Simulation summary

crystal & symmetry & case & theory & result \\
\hline
monoclinic lanthanum bismuth oxide La$_{2}$Bi$_{4}$O$_{9}$ & C2 & - & DFT (r2SCAN) & shear modulus 30 GPa; E-modulus 81 GPa \\
Pb2P2Se6 & P21/c & - & r²SCAN+rVV10 & shear modulus 16 GPa; E-modulus 41 GPa \\
Fe2CoB2 & Cmmm & - & DFT (r2SCAN) & shear modulus 146 GPa; E-modulus 352 GPa \\
Ca2OSe & Pmmn & (001) surface & DFT (r2SCAN) & IP 4.61 eV \\
Sn5Te4S & R3m & - & HSE06+D3 & E$_{form}$ -0.33 eV atom⁻¹ \\
orthorhombic magnesium vanadium nitride Mg$_{2}$VN$_{3}$ & Cmc2$_{1}$ & - & DFT (r2SCAN) & mass per unit volume 3.27 g cm⁻³; E$_{hull}$ (compound itself excluded from the hull) -116 meV per atom; atomization energy per atom 4.90 eV atom⁻¹ \\
LaAu3Si2 & C2/m & - & DFT (r2SCAN) & hyperbolic bandwidth 0.00 eV; metric chroma (C*) 4.8; L* colour parameter 78; CIELAB a* -2; b* (yellowness/blueness) 5; minimum ħω_p over polarizations 2.65 eV \\
orthorhombic lithium lead oxide Li$_{4}$PbO$_{4}$ & Cmcm & - & DFT (r2SCAN) & shear modulus 41 GPa; E-modulus 104 GPa \\
SrMgIn3 & I-4m2 & - & DFT (r2SCAN) & volume per atom 28.0 Å^3/atom \\
orthorhombic lithium nickel fluoride Li$_{2}$NiF$_{4}$ & Imma & - & r²SCAN+U & shear modulus 31 GPa; E-modulus 80 GPa \\
Pr5GeSi2 & I4/mcm & - & DFT (r2SCAN) & mass per unit volume 6.29 g cm⁻³; E$_{hull}$ (compound itself excluded from the hull) 1 meV per atom; D(E$_{F}$) 0.62 per eV per atom \\
orthorhombic scandium indium sulfide ScInS$_{3}$ & Fddd & - & DFT (r2SCAN) & compression modulus 53 GPa \\